- NH₃ attack on a WO₂(OH)-OWO₂OH cluster representing WO₃ with W–O bond rupture in aqueous medium, extra explicit waters: 3, etchant: 1 M, path: new group binds to the metal first: B3LYP-D4/C-PCM (remark: this method missed its lab check; the metal has fewer neighbors than in many solids, so may react far more easily than its film; the metal may hold too few waters; ωB97M-V's barriers on metals are below measured ones; forms with a further bridge, which can be much lower, were left out) Gibbs energy rise at 25 °C (between the two points that set ωB97M-V's barrier) 82.7 kJ/mol
- H₃O⁺-assisted cleavage of the Ge–O bond by HF in water for the Ge(OH)₂F-OGe(OH)₃ cluster model of GeO₂, associative route in 1 M pre-associated etchant with 3 extra explicit solvent waters: B3LYP-D4/C-PCM (remark: this method missed its lab check) Gibbs energy rise at 25 °C (between the two points that set ωB97M-V's barrier) 13.2 kJ/mol